InSiTe3 in P-31m by rev-vdW-DF2 → ΔEf -0.19 eV atom⁻¹
spinel magnesium thioindate by r2SCAN+rVV10 → depth of the in-gap state of the self-trapped hole 0.45 eV, STH binding energy 0.07 eV